| crystal | space group | functional | remark | ΔEf [eV per atom] |
|---|---|---|---|---|
| rhombohedral SrPd2Sb | R-3m | LDA+SOC | doubtful: it includes the strain energy of another functional's geometry | -0.72 |
| monoclinic Sc2CuPdAl2 | C2/m | r²SCAN | - | -0.68 |
| monoclinic In2Al2SbAs3 | Cm | rev-vdW-DF2 | - | -0.26 |
| orthorhombic RbAgO2 | Cmcm | r2SCAN+D4 | - | -0.77 |
| Si2Ge3 | R-3m | PET-MAD-S 1.6 (machine-learned potential) | - | 0.01 |
| cubic ScLaNi4 | F-43m | PET-OMat-S (machine-learned potential) | - | -0.37 |
| rhombohedral Cs3PS3 | R3m | LDA | - | -1.08 |
| orthorhombic BaPtAlSn2 | Imm2 | r²SCAN | - | -0.74 |
| orthorhombic YRhC2 | Amm2 | HSE06 | doubtful: it includes the strain energy of another functional's geometry | -0.50 |
| Mg4RhAu | P4/mmm | AM05 | doubtful: it includes the strain energy of another functional's geometry | -0.37 |
| monoclinic Cs3RbAu2P2 | Pm | SevenNet-l3i5 (machine-learned potential) | - | -0.48 |
| orthorhombic HfWSi | Pnma | r²SCAN | - | -0.66 |
| orthorhombic Sr2Ga3Ge | Pmm2 | HSE06 | - | -0.57 |
| tetragonal Hf2NbAs | P4/mmm | r²SCAN | - | -0.53 |
| hexagonal Ru5Ni | P-6m2 | mBEEF | - | 0.06 |
| monoclinic Cs5F4I | C2/m | r2SCAN+D4 | - | -2.64 |